MnP-type WP in Pnma, r2SCAN structure, axes b < a < c by HSE06 + Boltzmann transport with a constant mean free path (remark: the same calculation in r2SCAN missed its lab check; so anisotropic that a polycrystal's value can lie far from the mean) → ordinary low-field Hall coefficient RH for B ∥ a at 295 K (negative for electrons) -3.05 ×10⁻¹⁰ m³/C, low-field Hall coefficient R0 for H ∥ b at T = 295 K -6.58 ×10⁻¹⁰ m³/C, RH (ordinary, B → 0, B ∥ c, T = 295 K, negative if electron-like) 3.17 ×10⁻¹⁰ m³/C, ordinary ⟨RH⟩ (295 K, B → 0, orientation average) -2.15 ×10⁻¹⁰ m³/C
clean Cu(111) surface, surface Cu atom (bonded to 9 Cu, and to S of the adsorbate; 0.1 Å above the adsorbate-free surface's top heavy atom) beside intact adsorbed EtSH, adsorbed at a surface density of 1.14 × 10¹⁴ per cm² by r2SCAN+rVV10 → d_min(Cu–Cu) 2.54 Å, max. Cu-Cu bond distance 2.58 Å, r(Cu_surf–S_ads) 2.32 Å